Computed values

We ran LAK on r²SCAN geometries on an In atom (with a share of the trapped electrons; neighbours O at 2.10, 2.21, 2.34 and 2.41 Å; nearest metal In at 2.98 Å; 2.09 Å from the defect) at an O vacancy holding one H (charge -1; as H on metal; the missing O was bonded to 2 Ga and 1 Zn; nearest metals In at 2.0 Å, In at 2.1 Å, In at 2.4 Å, Ga at 2.8 Å and Ga at 3.5 Å) in InGaZnO4 in the amorphous phase (remark: such values missed their lab check, which had only other elements; a learned potential made the glass; it may ionize in a larger cell; metals trap two of the electrons, and in HSE06 such forms are almost never as stable as charge +1; the sign means little, as η is near 1) and found that its nuclear quadrupole interaction constant C_Q(¹¹⁵In) is 396 MHz and its EFG asymmetry parameter η is 0.98.